Formula, Space group, Functional, Hole mass (harmonic mean over directions) [m_e]
Al4InP3As2, Imm2, DFT (LDA), 0.278